Simulation summary

| crystal | space group | system | method | remark | result |
|---|---|---|---|---|---|
| otherwise H-covered Ge(110) | - | band of the scissor of PH2 bonded to Ge (one mode per cell) at the reacting site after the step PH3(g) → PH2* + H* (at two bonded surface atoms (bare Ge and bare Ge)), 1.4 nm² cell | DFT (PBEsol) | not checked against measurements; the product may have lower forms | surface-normal component of the infrared intensity per cell 0.3 km/mol |
| the gas-phase dissociative electron attachment e⁻ + SbF2Br → SbF2⁻ + Br | - | - | CCSD(T)//ωB97X-D3(BJ) | not checked against measurements | E$_{th}$ (thermochemical, 0 K) 1.61 eV |
| pristine Rh(111) | - | Cl atom (in BCl2; bonded to B, and to Rh of the surface; one of 2 alike) of reacted BCl3 (split into BCl2 (on Rh) and Cl (on Rh)), areal coverage of 1.01 per square nanometer | RPBE ΔSCF on r2SCAN+rVV10 geometries | its lab check passed, but had no case like this; other products may be lower | Cl 2p3/2 BE (vs. E$_{F}$, one-point calibration to experiment) 198.87 eV |
| zinc-blende indium monophosphide | F$\bar{4}$3m, #216 | interstitial oxygen, BTE-RTA at 300 K, neutral defect density of 1e20 cm^-3 | r2SCAN + T-matrix and Boltzmann transport | this method missed its lab check; rough, as an atom is too loosely held to be harmonic | phonon frequency f_50 at 50% of the accumulated κ$_{ph}$ 1.3 THz; phonon mean free path at 50% cumulative thermal conductivity 190 nm |
| HfO2/SiO2 on Si0.5Ge0.5(001) strained to Si | - | Ge atom (bonded to 2 Si at 2.33 to 2.37 Å and 2 Ge at 2.39 to 2.42 Å; 1.9 Å into the Si0.5Ge0.5 from the Si0.5Ge0.5/SiO2 interface at the channel's lower face) in a stack | r2SCAN ΔSCF on HSE06 geometries | atoms' shifts narrowly missed their lab check; one small model of the interface; the alloy is an ordered stand-in | Ge 2p core-electron binding energy shift (ΔCEBE), with the Si$_{0.5}$Ge$_{0.5}$ interior average set to zero -0.17 eV |
| (2×1)-reconstructed Si$_{0.5}$Ge$_{0.5}$(100) with each dimer atom capped by one H | - | reaction Ge-H* + HfCl4 → Ge-HfCl3* + HCl, surface cell area 1.22 nm², p = 10 Pa | transition-state theory on ωB97M-V//r2SCAN+rVV10 | r2SCAN+rVV10 missed its lab check on sticking probabilities; one random arrangement of the alloy; with estimated vibrations | log10 of the forward rate constant from the adsorbed state (s⁻¹) at 250 °C -2.4 |
| a-SiO$_{2}$ (1 OH per 6 Si, Si$_{36}$O$_{75}$H$_{6}$ supercell) | - | reaction Si-O + H2 → Si-H + H-O of one molecule with one Si-O bond, one representative site, d(Si–O) = 1.61 Å, ∠Si–O–Si = 157°, attacked Si bound to 4 O, leaving O to 2 Si | PBE0-D3(BJ) on r2SCAN+rVV10 geometries | the same calculation in r2SCAN+rVV10 missed its lab check on reaction energies; the glass is a bond-switching model | E(product) − E(empty glass) − E(free molecule) 1.16 eV |
| Zr at the hcp Ru Σ7 (21$\bar{3}$0)[0001] symmetric tilt GB | - | solute coverage of one atom per 0.61 nm² | DFT (r2SCAN) | only its sign was checked against measurements; the host has moments that may be an artifact | solute-induced change in the work of separation per solute atom in the Rice-Wang model, lowest-energy site on either fracture surface (negative = embrittling) 0.13 eV; change in ideal work of separation per area, solute in its most stable free-surface site on either side 0.03 J/m2 |
| wurtzite Al$_{0.67}$Sc$_{0.33}$N(0001) thin-film capacitor with its top and bottom Ir(111) electrodes shorted together | - | 8 cation planes thick, ordered alloy with zigzag chains of the rarer cation, fcc Ir strained to fit the film, abrupt single-domain model, at the interface that the polarization points away from | r2SCAN+rVV10 | not checked against measurements | density of atomic contacts across the interface between film-side N and electrode-side Ir 14.5 per nm²; shortest N(film)–Ir(electrode) distance 2.10 Å; mean interfacial bond length between film N and electrode Ir 2.21 Å; density of atomic contacts across the interface between film-side Sc and electrode-side Ir 14.5 per nm²; shortest Sc(film)–Ir(electrode) distance 2.62 Å; mean interfacial bond length between film Sc and electrode Ir 3.19 Å |
| a-In–Ga–Zn–O with cation ratio In:Ga:Zn = 2:3:1 | - | Ga atom (neighbours O at 1.84, 1.85 and 1.96 Å; nearest metal Ga at 2.88 Å; 1.8 Å from the defect) with the most spin in its sphere at an O vacancy (charge +1; the missing O was bonded to 1 In and 2 Ga; nearest metals Ga at 1.8 Å, In at 2.3 Å, Ga at 2.6 Å, Ga at 3.4 Å and Ga at 3.8 Å) | HSE06 on r2SCAN geometries | not checked against measurements; a learned potential made the glass; this method's Ga and In couplings were 30 to 70% too small in two measured radicals; the isotropic part lacks core polarization; this form is never the stable one in HSE06 | A$_{iso}$(⁶⁹Ga) 2522 MHz; principal value of A(⁶⁹Ga) with the smallest magnitude 2454 MHz; ⁶⁹Ga hyperfine coupling A$_{yy}$ (intermediate-magnitude principal value) 2456 MHz; principal ⁶⁹Ga HFCC (largest in magnitude) 2656 MHz |
| V/N co-doped HfO$_{2}$ (antipolar o-phase, Pbca, 12.5% V on cation sites, 6.25% N on anion sites) | - | no applied stress, one SQS realization with cell contents Hf$_{28}$V$_{4}$O$_{60}$N$_{4}$ | r2SCAN+rVV10 | not checked against measurements | shortest lattice parameter of the pseudocubic cell 4.950 Å; intermediate pseudocubic lattice parameter 5.026 Å; longest pseudocubic axis 5.183 Å |
| one Na atom on free-standing monolayer 1T-HfS2 with one S vacancy in the upper face | - | - | rev-vdW-DF2 on r2SCAN+rVV10 geometries | not checked against measurements | through-layer migration barrier for an atom landing on the upper face, relative to its landing site 3.17 eV; through-layer migration barrier for an atom landing on the lower face, relative to its landing site 3.29 eV |
| amorphous In-Ga-Zn oxide (In:Ga:Zn = 1:1:4) | - | Zn atom (bonded to 5 O; 3.28 Å from the defect) at interstitial H (charge -1; as H on metal; nearest metals Zn at 1.7 Å, Zn at 1.8 Å, Zn at 2.2 Å, Zn at 2.7 Å and Zn at 2.9 Å) | DFT (r2SCAN) | such values missed their lab check; a learned potential made the glass; usually not the lowest form at this charge | ⁶⁷Zn quadrupolar coupling constant C_Q -18.9 MHz; EFG tensor asymmetry 0.48 |
| bare (010) surface of NiSi (space group Pnma, b < a and b < c) | - | surface Ni atom (bonded to 5 Si, and to Zr of the adsorbate; 1.3 Å below the adsorbate-free surface's top heavy atom) beside intact adsorbed ZrCl4, areal coverage of 0.89 per square nanometer | r2SCAN+rVV10 | the thin slab distorts; the surface is metastable, as it has a lower form; a bond of the surface opens | Ni-Si bond length (min) 2.29 Å; largest bonded Ni–Si distance 2.47 Å; d(Ni–Zr_ads) 2.87 Å |
| amorphous InGaZnO$_{4}$ cooled from the melt at 3 K/ps | - | Zn atom (bonded to 4 O at 1.94 to 2.06 Å), sample 3, generated by quenching, no defect introduced | r2SCAN with semicore states | such values missed their lab check; a learned potential made the glass | ⁶⁷Zn quadrupolar coupling constant C_Q -16.9 MHz |
| monoclinic zirconium(IV) oxide | - | zirconium-site iridium, ground-state configuration in each charge state | hybrid DFT (HSE06) | the supercell may bias an open shell's anisotropy; not checked against measurements | minimum principal component of the elastic dipole tensor for q = 0 (positive = expansive) -9.9 eV; median of the three elastic dipole tensor eigenvalues for the defect with charge 0 (positive when the crystal tends to expand) -1.9 eV; largest principal value of the elastic dipole tensor in charge state 0 (positive for lattice expansion) 1.8 eV |
| amorphous In-Ga oxide (In:Ga = 2:1) | - | O atom (bonded to 1 In and 2 Ga; 2.91 Å from the defect) at interstitial H (charge -1; as a hydroxyl; nearest metals Ga at 2.4 Å, In at 2.7 Å, In at 2.8 Å, In at 2.8 Å and In at 3.2 Å) | HSE06 on r2SCAN geometries | such values missed their lab check; a learned potential made the glass; it may ionize in a larger cell; metals trap two of the electrons, and in HSE06 such forms are almost never as stable as charge +1 | ¹⁷O C_Q 5.47 MHz |
| diamond cubic Si | Fd-3m | Sb on Si's site next to a vacancy of Si, charge -1, atom: Si with 3 Si at 2.34 to 2.39 Å and 1 Sb at 2.83 Å, 2.3 Å from the defect | PBEsol ΔSCF on r2SCAN geometries | such values missed their lab check; the ground state's spin is unsure; one k-point can split like atoms by about 0.3 eV; the frozen core may make Si's shifts 10 to 20% too large; less sure, as charge may have moved towards the hole | ΔBE(Si 2p) vs. defect-free bulk -0.67 eV |
| amorphous SiO$_{2}$ with 4.1 OH/nm² | - | band of the rock of CH2 bonded to C and N (mixed with the rock of CH3 bonded to C; rock of CH3 bonded to N; the higher in wavenumber of 2 such; 2 modes per cell) at the reacting site before the step O-H* + O-Hf(NEtMe)3* → (O)2Hf(NEtMe)2* + HNEtMe (earlier: Hf(NEtMe)4 binds at O-H and loses NEtMe as HNEtMe), cell area 1.5 nm² | rev-vdW-DF2 | not checked against measurements; one small patch, and a learned potential made the glass | surface-normal component of the infrared intensity per cell 2.1 km/mol |
| gas-phase dissociative electron attachment e⁻ + Zr(MeCp)2(OMe) → Zr(MeCp)2⁻ + OCH3 | - | - | PBE0-D3(BJ)//ωB97X-D3(BJ) | not checked against measurements | E$_{th}$ (thermochemical, 0 K) 4.17 eV |
| CH$_{3}$N(CH$_{2}$)CH$_{2}$* → CH$_{3}$N(CH)CH$_{2}$* + H* on the Al-terminated RuAl(100) surface | - | - | harmonic transition-state theory on r2SCAN+rVV10//rev-vdW-DF2 | the same calculation in rev-vdW-DF2 missed its lab check on barriers | log10 k$_{fwd}$ (s⁻¹) at 200 °C 1.2; log10 k$_{fwd}$ (s⁻¹) at 300 °C 3.4; log10 k$_{fwd}$ (s⁻¹) at 400 °C 5.0; log10 k$_{b}$ (s⁻¹ per site, unit coverages) at 300 °C 8.3 |
| a-In–Ga–Zn–O with cation ratio In:Ga:Zn = 2:1:1 | - | O atom (bonded to 2 In and 1 Zn; 3.09 Å from the defect) at interstitial H (charge -1; as H on metal; nearest metals Ga at 1.6 Å, Zn at 2.4 Å, In at 2.7 Å, In at 3.3 Å and In at 3.3 Å) | LAK on r2SCAN geometries | such values missed their lab check; a learned potential made the glass; usually not the lowest form at this charge | ¹⁷O C_Q 4.99 MHz |
| SrRu$_{2}$Ge$_{2}$ | I4/mmm, #139 | r2SCAN-relaxed structure | DFT (PBEsol) | - | a-axis ρ₀λ figure of merit in the constant-mean-free-path approximation 25.8 ×10⁻¹⁶ Ω m²; c-axis ρ₀λ figure of merit in the constant-mean-free-path approximation 28.6 ×10⁻¹⁶ Ω m²; ρ$_{0λ}$ from the directionally averaged conductivity in the constant-mean-free-path approximation 26.7 ×10⁻¹⁶ Ω m² |
| zinc blende GaN with O on 12.5% of the anion sites and compensating vacancies on 4.17% of the cation sites | - | stress-free, Ga46N42O6 cell | DFT (r2SCAN) | the same calculation in HSE06 missed its lab check | calculated VBM–CBM gap (counting any defect levels) 1.52 eV |